First-principles data

| crystal | space group | theory | result |
|---|---|---|---|
| Ge4 La2 Mn1 Rh3 | P-4m2 | DFT (r2SCAN) | nearest neighbours (Rh–Ge) 2.46 Å; nearest neighbours (Mn–Ge) 2.52 Å; nearest neighbours (La–Ge) 3.23 Å |
| FrAgF6 | R-3m | r2SCAN shifted to the HSE06 gap | onset of direct absorption at 1 per μm 3.83 eV; computed onset above band gap 0.31 eV; onset of direct absorption at 10 per μm 3.99 eV; direct absorption at 589 nm 0.00 per μm; efficiency of an ideal solar cell 0.5 μm thick by direct absorption 0.2 % |
| Ir3 Zr4 | R-3m | DFT (r2SCAN) | shear modulus 52.6 GPa; Young's modulus 143 GPa; Poisson ratio 0.36; density 11.4 g/cm³; hydrostatic bulk modulus 170 GPa; universal anisotropy index 0.30 |
| In1 Ir2 O6 | P2_1/m | DFT (r2SCAN) | shear modulus 83.5 GPa; Young's modulus 219 GPa; Poisson ratio 0.31; density 9.56 g/cm³; hydrostatic bulk modulus 189 GPa; universal anisotropy index 0.46 |
| Cl1 Cs1 N1 | P2_1/c | r2SCAN+rVV10 | hole mass (along b) 1.6 m_e; hole mass (along c) 1.6 m_e |
| Al2 Ga1 V5 | I4/mmm | DFT (r2SCAN) | energy of formation -0.23 eV/atom |
| Ag1 Rh1 Sc2 | Fm-3m | DFT (r2SCAN) | interband ε2 (0.5 eV) 83; interband ε2 (0.75 eV) 30; interband ε2 (1 eV) 14; interband ε2 (1.25 eV) 11; interband ε2 (1.5 eV) 8.5; interband ε2 (2 eV) 9.2 |
| C3H9ClN4O7 | P-1 | r2SCAN+rVV10 | bulk over shear modulus 2.23; longitudinal sound speed 4.00 km/s; transverse sound speed 2.12 km/s; mean sound speed 2.37 km/s; Debye temperature 333 K; minimum lattice thermal conductivity 1.0 W/(m K) |
| B1 Ir2 Rh4 Zr2 | I4/mmm | DFT (r2SCAN) | colour CIELAB (L*) 76; colour CIELAB (a*) 4; colour CIELAB (b*) -6; colour CIELAB (C*) 7 |
| Ag1 Rb2 S8 Sn3 | R3m | r2SCAN+rVV10 | nearest neighbours (Sn–S) 2.55 Å; nearest neighbours (Ag–S) 2.61 Å; nearest neighbours (Rb–S) 3.12 Å |
| Au1 In1 Pt1 Sr1 | R3m | DFT (r2SCAN) | interband ε2 (3 eV) 6.2; interband ε2 (5 eV) 4.4 |
| Ir1 O6 Pu1 Rb1 | C2/m | r2SCAN+U | mean Bader basin volume (Rb) 30.2 Å³; mean Bader basin volume (Pu) 14.8 Å³; mean Bader basin volume (Ir) 10.8 Å³; mean Bader basin volume (O) 15.4 Å³ |
| Y2Pt4Ge3Sb | P-4m2 | DFT (r2SCAN) | nearest neighbours (Pt–Ge) 2.40 Å; nearest neighbours (Pt–Sb) 2.67 Å; nearest neighbours (Y–Ge) 3.14 Å |
| ordered TiBr0.5Cl1.5 | Pmn2_1 | r2SCAN+U+rVV10 | energy of formation -1.77 eV/atom |
| C11H11N3S2 | P-1 | r2SCAN+rVV10 | electron mass (at 14° from c) 3.1 m_e; electron mass (at 23° from a) 6.2 m_e; electron mass (at 11° from the normal to the ac plane) 20 m_e |
| C14H17N5 | P-1 | hybrid DFT (HSE06) | computed band gap 3.65 eV |
| Co1 O8 P2 Sr1 | P-1 | r2SCAN+U | quadrupole coupling size (Co) 141 MHz; highest NQR line (Co) 30.0 MHz |
| Hf2 Mg1 | I4/mmm | DFT (r2SCAN) | interband ε2 (3 eV) 17; interband ε2 (5 eV) 5.0 |
| In1 S6 Y3 | Cmc2_1 | DFT (r2SCAN) | electrons per atom (filled shells, Y 4d) 1.7; electrons per atom (filled shells, In 5s) 0.9; band centre from the valence band top (filled shells, In 5s) -6.38 eV; electrons per atom (filled shells, In 5p) 1.5; electrons per atom (filled shells, S 3p) 4.8; band centre from the valence band top (filled shells, S 3p) -1.98 eV |
| Mn1 Mo1 O6 Te1 | P2_12_12 | r2SCAN+U+rVV10 shifted to the HSE06 gap | refractive index at 589 nm (along a) 2.30; refractive index at 589 nm (along b) 2.34; refractive index at 589 nm (along c) 2.14 |
| Au3 Cu1 | Pm-3m | DFT (r2SCAN) | states at Fermi level with spin-orbit coupling 0.27 per eV per atom |
| Ac1 Br1 O4 Ru1 | C2/m | r2SCAN shifted to the HSE06 gap | refractive index at long wavelengths 2.06; electronic permittivity 4.23; refractive index at 589 nm 2.21; birefringence at long wavelengths 0.223; birefringence at 589 nm 0.303; onset of direct absorption at 1 per μm 2.30 eV |
| Cr1 Cs1 F6 Mg1 | P312 | r2SCAN+U | energy of formation -3.35 eV/atom |
| Co2 Cr1 Ni5 | Pbam | DFT (r2SCAN) | energy of formation 0.08 eV/atom |
| Ce1 Ga1 | Cmcm | DFT (r2SCAN) | width of hyperbolic range 0.00 eV; mean interband ε2 from 800 to 2500 nm 29 |
| Hf2TiIrAu2Al3 | Amm2 | DFT (r2SCAN) | states at the Fermi level per eV per atom of its element (Hf 5d) 0.72; states at the Fermi level per eV per atom of its element (Ti 3d) 1.17; states at the Fermi level per eV per atom of its element (Ir 5d) 0.27; states at the Fermi level per eV per atom of its element (Au 5d) 0.12; states at the Fermi level per eV per atom of its element (Al 3p) 0.26 |
| Ni11 Sc3 Si4 | P6_3/mmc | DFT (r2SCAN) | volume 12.3 Å³/atom |
| Tc8N | P-3m1 | DFT (r2SCAN) | energy of formation -0.08 eV/atom |
| Al1 Ga6 In2 | Cmmm | DFT (r2SCAN) | permittivity at 633 nm (ε1) -41; permittivity at 633 nm (ε2) 30 |
| Fr1 H2 P1 | Pmmn | hybrid DFT (HSE06) | computed least direct gap 2.58 eV; computed band gap with spin-orbit coupling 2.57 eV; computed least direct gap with spin-orbit coupling 2.57 eV |
| Mg4 Pd1 Pt1 Si2 | P-6m2 | DFT (r2SCAN) | plasma frequency 4.77 eV; rms Fermi velocity 7.57 ×10⁵ m/s; resistivity times mean free path 18.5 ×10⁻¹⁶ Ω m²; lowest plasma frequency 2.36 eV; highest plasma frequency 5.60 eV; resistivity times mean free path along best axis 14.1 ×10⁻¹⁶ Ω m² |
| K4 O12 Pa3 Sn1 | Im-3m | hybrid DFT (HSE06) | computed band gap 0.00 eV |